Ta5Ru6Sb [Immm, no. 71]
functional: r²SCAN
absorption of a small sphere in water (400 to 700 nm): 7.4 μm²/μm³
absorption of a small sphere in water (700 to 1350 nm): 3.1 μm²/μm³